{"formula": "monoclinic zirconium oxide", "case": "nitrogen at an interstitial site (N_i), net magnetization 1 μB (q = 0), 0 μB (q = -1), metastable geometry for q = 0", "xc": "DFT (r2SCAN)", "remark": "one charge is never the lowest (negative U); this method missed its lab check", "(0/-1) defect level above the top of the valence band [eV]": 1.78, "(0/-1) defect level below the bottom of the conduction band [eV]": 2.38}
{"formula": "MgZnSe2", "sg": "P-4m2", "case": "rhodium on the magnesium site (RhMg), chemically ordered alloy", "xc": "hybrid DFT (HSE06)", "remark": "less sure for a partly filled d or f shell; a charge may not be stable; the host's gap may be too narrow", "(+2/+1) defect level above the top of the valence band [eV]": 0.10, "(+2/+1) defect level below the bottom of the conduction band [eV]": 2.85}
{"formula": "α-AlF3", "case": "Bi-on-Al substitution", "xc": "DD-RSH-CAM", "remark": "spin-orbit coupling matters here, and is left out; the host's gap may be too wide", "(+1/0) defect level above the top of the valence band [eV]": 5.58, "(+1/0) defect level below the bottom of the conduction band [eV]": 9.95, "(0/-2) defect level above the top of the valence band [eV]": 12.57, "(0/-2) defect level below the bottom of the conduction band [eV]": 2.96, "(-2/-4) defect level above the top of the valence band [eV]": 14.40, "(-2/-4) defect level below the bottom of the conduction band [eV]": 1.12}
{"formula": "Te substituting for W in free-standing monolayer 2H-WTe2", "xc": "hybrid DFT (HSE06)", "remark": "a charge is only barely stable; such values missed their lab check", "(+1/0) defect level above the top of the valence band [eV]": 0.13, "(+1/0) defect level below the bottom of the conduction band [eV]": 1.40, "vacuum-aligned ε(+1/0) [eV]": -4.87}
{"formula": "bixbyite indium sesquioxide", "case": "carbon–hydrogen defect pair (C_O–H_i), N↑ − N↓ equivalent to 1 μB at q = +2 and 0 μB at q = +1", "xc": "HISS", "remark": "it has rearranged away from the named sites; one charge is never the lowest (negative U); this method missed its lab check", "(+2/+1) defect level above the top of the valence band [eV]": 2.65, "(+2/+1) defect level below the bottom of the conduction band [eV]": 0.89}
{"formula": "an adatom of Pd on free-standing monolayer 1T-PtS2", "xc": "rev-vdW-DF2", "remark": "such values missed their lab check", "(+1/0) defect level above the top of the valence band [eV]": 0.07, "(+1/0) defect level below the bottom of the conduction band [eV]": 1.69, "vacuum-aligned ε(+1/0) [eV]": -6.49, "(0/-1) defect level above the top of the valence band [eV]": 1.94, "(0/-1) defect level below the bottom of the conduction band [eV]": -0.18, "vacuum-aligned ε(0/-1) [eV]": -4.62}
{"formula": "CuAu-I ordered InGaAs2", "sg": "P-4m2", "case": "chromium on the gallium site (CrGa), N↑ − N↓ equivalent to 3 μB at q = 0 and 4 μB at q = -1", "xc": "DFT (r2SCAN)", "remark": "one charge would lose its carrier to a band; this method missed its lab check", "(0/-1) defect level above the top of the valence band [eV]": 0.47, "(0/-1) defect level below the bottom of the conduction band [eV]": -0.17}
{"formula": "monoclinic hafnium dioxide", "case": "aluminum–niobium defect pair (AlHf–NbHf), lowest-energy configuration for each charge state", "xc": "DFT (r2SCAN)", "remark": "the pair may not be bound; its two charges lie on unlike sites or axes; not checked against measurements", "(-1/-2) defect level above the top of the valence band [eV]": 3.95, "pressure derivative of the (-1/-2) level position above the valence-band maximum [meV/GPa]": 27, "∂(E_CBM − ε(-1/-2))/∂P [meV/GPa]": -22}